Simulation summary

* orthorhombic Al$_{2}$Ga$_{3}$Zn$_{5}$As$_{5}$S$_{5}$ (Pmm2): DFT-r2SCAN net moment 0.00 μB/atom
* monoclinic Sc$_{31}$BaS$_{32}$ (Pm): DFT-r2SCAN (remark: the magnetic order is undecided) net moment 0.04 μB/atom
* rhombohedral Si$_{2}$Se$_{3}$ (R-3): optB86b-vdW net moment 0.00 μB/atom
* rhombohedral Zn$_{2}$Au$_{2}$Ag$_{3}$ (R-3m): DFT-r2SCAN net moment 0.00 μB/atom
* triclinic Ta$_{8}$Ir$_{8}$Sr$_{15}$NaO$_{48}$ (P1): DFT-r2SCAN net moment 0.00 μB/atom
* monoclinic Al$_{7}$CuAg$_{7}$BTe$_{16}$ (P2): HSEsol net moment 0.00 μB/atom
* orthorhombic Sn$_{3}$Sc (Cmcm): DFT-r2SCAN net moment 0.00 μB/atom
* monoclinic Al$_{3}$SbTe$_{2}$Se (Pc): r2SCAN+rVV10 net moment 0.00 μB/atom
* Li2GeSe3 (Cmc21): DFT-r2SCAN net moment 0.00 μB/atom
* triclinic W$_{4}$Bi$_{8}$Te$_{2}$O$_{29}$ (P1): r2SCAN+U net moment 0.00 μB/atom
* monoclinic Zr(CO$_{3}$)(OH)$_{2}$ (P2$_{1}$): r2SCAN+rVV10 net moment 0.00 μB/atom
* rhombohedral Sn$_{25}$Pd$_{27}$Zr$_{26}$ (R3): DFT-r2SCAN (remark: the magnetic order is undecided) net moment 0.03 μB/atom
* Mg4As2Te (I-4m2): HSE06+D3 net moment 0.00 μB/atom
* rhombohedral ScS (R3m): DFT-r2SCAN net moment 0.00 μB/atom
* Hf2Ni2Pd3Pt (Cm): DFT-r2SCAN net moment 0.00 μB/atom
* trigonal PdTe$_{2}$ (P-3m1): r2SCAN+rVV10 net moment 0.00 μB/atom